Simulation summary

| formula | case | method | remark | charge-state transition level (0/−2) under the CBM [eV] | charge-state transition level (0/−2) referenced to the VBM [eV] |
|---|---|---|---|---|---|
| O interstitial in amorphous InGaZnO4 | at a site where it rests at charge 0 as a peroxide ion, with O bonded to Ga at 1.98 Å, Zn at 2.23 Å, In at 2.25 Å, and O bonded to Ga at 1.97 Å, Zn at 2.43 Å | HISS | a learned potential made the glass; not checked against measurements, and a related check on crystals missed; one site in one model | 1.79 | 1.60 |